First-principles data

YSc4N5 (I4/m), (110) facet, d_slab = 10.2 Å; GGA-PBEsol; surface energy: 1.96 J/m2
beta-NaFeO2-type MgSiN2, (010) facet, d_slab = 16.2 Å; GGA-PBE; surface energy: 1.93 J/m2
ordered AlP0.5As0.5 (R3m), Ge_As defect, 1 in every 7 substituted; LAK (remark: doubtful: it includes the strain energy of another functional's geometry); substitution energy: 2.46 eV
TiClF (P6_3/mmc), (11-20) facet, d_slab = 8.1 Å; LDA; ionization energy: 4.33 eV
fluorite-type Al2Cu, (111) facet, d_slab = 9.9 Å; GGA-PBEsol; surface energy: 1.42 J/m2
CuSe (P4/nmm), 2D slab, 3-layer-thick film; r2SCAN+D3(BJ); mean distance to the nearest neighbour: 2.410 Å; height between the outermost atoms: 13.89 Å; mean spacing of the layers: 5.401 Å
InGaS3 (C2/m), (001) facet, d_slab = 14.0 Å; r²SCAN; ionization energy: 5.85 eV
InGaAlP3 (P3m1), (11-20) facet, d_slab = 5.9 Å; WC; ionization energy: 5.44 eV
ThCr2Si2-type LaCo2P2, (101) facet, d_slab = 10.6 Å; GGA-PBE; net moment: 0.01 μB/atom
FeNiB2 (Pmn21), (010) surface, 15.3 Å film; BLYP; surface energy: 1.80 J/m2
zinc-blende SnC (F-43m), (110) facet, film thickness: 5.3 Å, termination: H; GGA-PBEsol; theoretical smallest direct gap: 2.484 eV
HfZr2S6 (P-3m1), (11-20) facet, d_slab = 9.3 Å; GGA-PBE; electron affinity: 4.58 eV